First-principles data

| formula | symmetry | system | method | remark | result |
|---|---|---|---|---|---|
| 4H-carborundum | P6$_{3}$mc | point defect Mo$_\text{Si}$, at a cubic (k) Si lattice site, total spin moment 2 μB in the 0 charge state and 3 μB in the -1 charge state | HSE06 | the spin is unsure; such barriers missed their lab check, and real ones can be far lower | classical barrier for electron capture at charge state 0 (configuration-coordinate diagram) 0.04 eV; nonradiative electron capture barrier in the Marcus approximation, charge state 0 before capture 0.04 eV |
| gaseous Mo(allyl)(CO)2⁺ | - | singlet, cation of: (allyl)dicarbonylmolybdenum | ωB97X-D3(BJ) | - | zero-point vibrational energy 2.433 eV |
| CH$_{3}$NHC(ads) → CH$_{3}$NC(ads) + H(ads) on the Ir(111) surface | - | - | harmonic transition-state theory on RPBE//rev-vdW-DF2 | - | base-10 logarithm of the forward reaction rate constant in s⁻¹ at 200 °C -1.7; base-10 logarithm of the forward reaction rate constant in s⁻¹ at 300 °C 0.7; base-10 logarithm of the forward reaction rate constant in s⁻¹ at 400 °C 2.4; log10 k$_{b}$ (s⁻¹ per site, unit coverages) at 300 °C 0.0 |
| gas-phase ion-pair formation e⁻ + P(tBu)Cl2 → PCl2⁻ + tBu⁺ + e⁻ | - | - | CCSD(T)//ωB97X-D3(BJ) | not checked against measurements | thermochemical reaction threshold ΔE(0 K) 8.02 eV |
| rhombohedral AISe | R$\bar{3}$m | structure optimized with r2SCAN | r2SCAN + SOC | it has a gap, or nearly one, in some functional, so may be no metal; the lattice has imaginary phonons at 295 K in one or more functionals | ρ₀λ product along a (constant mean free path approximation) 138 ×10⁻¹⁶ Ω m²; ρλ along the c axis at constant λ 90.9 ×10⁻¹⁶ Ω m²; ratio λ/⟨σ⟩ of mean free path to direction-averaged conductivity (constant λ) 118 ×10⁻¹⁶ Ω m² |
| amorphous ternary oxide containing indium and gallium in a mole ratio of 1 to 1 | - | H atom (of a hydroxyl; nearest O at 0.985 and 1.85 Å; its O has In at 2.13 Å (which has 6 O), In at 2.16 Å (5 O), Ga at 2.28 Å (6 O)) at interstitial H (charge +1; as a hydroxyl; nearest metals In at 2.6 Å, Ga at 2.8 Å, In at 2.8 Å, Ga at 3.0 Å and Ga at 3.0 Å) | HSE06 on r2SCAN geometries | such values missed their lab check, which had only other elements; a learned potential made the glass | ²H quadrupole coupling constant C_Q 0.232 MHz; electric-field-gradient (EFG) asymmetry η 0.03 |
| an isolated pair of neutral K and Zn atoms | - | lowest electronic state found, head-on collision, by centre-of-mass energy | scalar-relativistic Hartree-Fock | not checked against measurements | distance of closest approach at 1 eV 2.673 angstrom; distance of closest approach at 3 eV 2.179 angstrom; distance of closest approach at 10 eV 1.655 angstrom; distance of closest approach at 30 eV 1.294 angstrom; distance of closest approach at 100 eV 0.969 angstrom; distance of closest approach at 300 eV 0.718 angstrom |
| Zn at the Σ17 (410)[001] symmetric tilt grain boundary in fcc Cu | - | one solute atom per 0.79 nm² | r2SCAN | only its sign was checked against measurements | ΔW$_{sep}$ per solute atom (Rice-Wang), as-cleaved solute site, negative for embrittlement -0.08 eV; change in work of separation per unit area (solute left in its as-cleaved position) -0.02 J/m2 |
| HfO$_{2}$ (polar orthorhombic Pca2₁) doped with Ba on 9.38% of the cation sublattice and charge-balanced by vacancies on 4.69% of O sites | - | no applied stress, one SQS realization with cell contents Hf$_{29}$Ba$_{3}$O$_{61}$ | r2SCAN+rVV10 | not checked against measurements; a more distorted form of the stress-free polar phase is lower | B$_{VRH}$ 175 GPa; Hill average of the shear modulus, μ$_{H}$ 92 GPa |
| amorphous InGaZnO4 (cooled at 3 K/ps) | - | Ga atom (bonded to 5 O; 3.67 Å from the defect) at an O vacancy (charge 0; the missing O was bonded to 1 In, 1 Ga and 1 Zn; nearest metals Ga at 1.5 Å, Zn at 1.8 Å, In at 1.8 Å, In at 3.4 Å and Zn at 3.4 Å) | HSE06 on r2SCAN geometries | such values missed their lab check; a learned potential made the glass | ⁷¹Ga quadrupolar coupling constant C_Q -13.0 MHz |
| the gas-phase dissociative ionization e⁻ + Co(OAc)2 → Co(OAc) + OAc⁺ (rearranged) + 2 e⁻ | - | - | PBE0-D3(BJ)//ωB97X-D3(BJ) | not checked against measurements | thermochemical reaction threshold ΔE(0 K) 12.61 eV |
| rutile tin(IV) oxide | - | point defect Mg$_\text{Sn}$, charge 0, spin 1, about C2v symmetry, nucleus: Sn with 6 O at 2.05 to 2.08 Å, 4.82 Å from the atom with the most spin, mean of 4 alike | DD-PBE0 on HSE06 geometries | the isotropic part lacks core polarization | isotropic component of the tin-119 hyperfine tensor 6.69 MHz; axial hyperfine parameter b(¹¹⁹Sn) in A∥ = a + 2b -0.38 MHz |
| C | Fd-3m | Pt on C's site, charge -1, 3 unpaired electrons | r2SCAN | - | nearest-neighbor Pt–C distance (4 C atoms) 1.88 angstrom; harmonic platinum–carbon stretch constant for the 4 closest carbon atoms 26.3 eV/Å² |
| Ta2N | P-3m1 | - | r2SCAN + SOC | not checked against measurements | squared Drude plasma frequency (ħω_p)² along a 29.5 eV²; c-axis Drude plasma energy squared 51.2 eV² |
| SiO2 on 4H-SiC(11-20) | - | C atom (bonded to 4 Si at 1.83 to 2.10 Å; 1.3 Å from the defect's centre; 0.7 Å into the 4H-SiC from the interface) at an O vacancy (charge 0; 0.6 Å into the amorphous SiO2 from the interface) in a stack | HSE06 ΔSCF | atoms' shifts narrowly missed their lab check; one small model of the interface | C 1s binding energy shift with respect to the average in the interior of defect-free 4H-SiC 0.05 eV |
| Si(100)-(2×1), with one H on each dimer atom | - | C atom (in C8H11O2Si; bonded to H and 2 C; one of 5 alike) of the adsorbed product of the step Si-H* + SiPh(OMe)3 → Si-SiPh(OMe)2* + MeOH, coverage 0.85 per nm² | r2SCAN ΔSCF on r2SCAN+rVV10 geometries | not checked against measurements; the product may have lower forms; less sure, as electrons probably drifted into a level that the hole pulls down | core-level C 1s binding-energy shift (relative to C bonded to H and 2 C in gaseous SiPh(OMe)3, 1.39 and 1.40 Å from its heavy neighbours) -0.79 eV; final-state (screening) part of the C 1s shift (relative to C bonded to H and 2 C in gaseous SiPh(OMe)3, 1.39 and 1.40 Å from its heavy neighbours) -1.19 eV |
| amorphous ternary oxide containing gallium and zinc in a mole ratio of 5 to 1 | - | O atom (of those within 4 Å) whose 1s level changes most at an O vacancy holding one H (charge +1) | LAK on r2SCAN geometries | such values missed their lab check; a learned potential made the glass; some sites include a lasting rearrangement of the glass | average absolute ¹⁷O quadrupole coupling constant C_Q for 6 sites 4.68 MHz; smallest absolute ¹⁷O NQCC (C_Q) of 6 oxygen sites 3.54 MHz; upper end of the range of ¹⁷O C_Q magnitudes across 6 sites 5.57 MHz; variability (1 SD) in the magnitude of the ¹⁷O QCC (C_Q) across 6 sites 0.68 MHz |
| substitutional Cl at the O site in a-InGaZnO with In:Ga:Zn = 1:4:1 | - | n-type limit (E$_{F}$ at the CBM), ½Cl$_{2}$ and ½O$_{2}$ reservoirs, O site with pre-defect bonds Zn–O 1.96 and 1.98 Å, Ga–O 2.02 Å, In–O 2.17 Å | HISS | a learned potential made the glass; not checked against measurements; one site in one model | formation energy at charge +1 2.94 eV; formation energy at charge -1 3.37 eV |
| a-InGaZnO (In:Ga:Zn = 1:2:1) | - | O atom (bonded to 1 In and 2 Ga at 1.85 to 2.11 Å), defect-free, melt-quenched sample 2 | r2SCAN | such values missed their lab check; a learned potential made the glass | NQCC C_Q for ¹⁷O 5.95 MHz; electric-field-gradient (EFG) asymmetry η 0.41 |
| the reaction CH3N* → CH2N* + H* on Al/Ni-terminated NiAl(110) | - | - | harmonic transition-state theory on optB88-vdW//rev-vdW-DF2 | the same calculation in rev-vdW-DF2 missed its lab check on barriers | base-10 logarithm of the forward reaction rate constant in s⁻¹ at 200 °C 2.9; base-10 logarithm of the forward reaction rate constant in s⁻¹ at 300 °C 4.6; base-10 logarithm of the forward reaction rate constant in s⁻¹ at 400 °C 5.9; log10 k$_{b}$ (s⁻¹ per site, unit coverages) at 300 °C 7.8 |
| gaseous FeO(OH)2 | - | name: dihydroxooxoiron | PBE0-D3(BJ)//ωB97X-D3(BJ) | not checked against measurements | vertical ionization energy 10.29 eV; vertical electron affinity 2.09 eV; first VDE of the corresponding monoanion 3.18 eV |
| the gas-phase dissociative ionization e⁻ + FeO2 → FeO⁺ + O + 2 e⁻ | - | - | ωB97M-V//ωB97X-D3(BJ) | not checked against measurements; unsure, as CCSD(T) disagrees; a ground state's spin is unsure | thermochemical reaction threshold ΔE(0 K) 12.27 eV |
| NH$_{2}$/NH-terminated β-Si$_{3}$N$_{4}$(0001) (6.0 NH$_{2}$/nm², 6.0 NH/nm²) | - | etch step (*N)2SnF2 + HF(g) + H2O(g) → (*N)SnF3···*NH + H2O(g) (HF adding across the Sn-N back bond, with H2O as the proton's relay; once the site has reacted with 1 HF; Sn in place of the reacting Si atom; the site also has a dative bond to *NH2), 1.50 nm² surface cell | r2SCAN+rVV10 | - | highest occupied orbital energy of the initial slab on the absolute vacuum scale -4.71 eV; energy of the lowest unoccupied state of the initial slab, referenced to vacuum -1.01 eV; change in outward dipole moment per cell from the initial surface to the transition state -0.06 e Å |
| SiF4 adsorbed on amorphous SiO2 with 4.1 Si-CH3 per nm² | - | coverage 0.69 per nm², intact | HSE06-D3//r2SCAN+rVV10 | not checked against measurements; one small patch, and a learned potential made the glass | E$_{ads}$ (negative for stable adsorption) -0.42 eV |